Simulation summary

Calculations on PdPbS (Pca21) (on the lattice of PdSnS) with DFT-PBEsol yield a DOS near EF (about ±0.4 eV) of 0.246 states/eV per atom, an arithmetic mean of the Voigt and Reuss shear moduli of 40.02 GPa, a Young's modulus (Voigt–Reuss–Hill average) of 109.1 GPa, a Poisson's ratio νH in the Hill approximation of 0.363, an isotropic aggregate VP of 4.296 km/s and an isotropic aggregate VS of 1.994 km/s.
With DFT-HSE06, we obtain for LiMgSeH (R-3m) an electron effective mass of 0.58 m₀.